Calculated properties

DFT (r2SCAN) run on interstitial Ag in p-OSG (SiCOH), CH3/Si = 2/3, charge -1, mean over cells' lowest sites (remark: this method missed its lab check; the glass is a bond-switching model) finished: distance from Ag to its nearest atom = 1.82 Å
DFT (r2SCAN) run on cadmium telluride (CdTe) [F-43m, No. 216], Ag interstitial at the Cd-terminated core of the Frank partial dislocation of interstitial character, Burgers vector 1/3⟨111⟩, line along ⟨110⟩, fault plane (111), lowest core structure found, one defect per 18.5 Å of line finished: distance from Ag to its nearest atom (at the core, charge +1) = 2.71 Å, Löwdin charge of Ag (at the core, charge +1) = 0.33 e, distance of its best site from the core's centre (charge +1) = 1.0 Å, excess Voronoi volume of its best site in the clean core (charge +1) = 0.3 %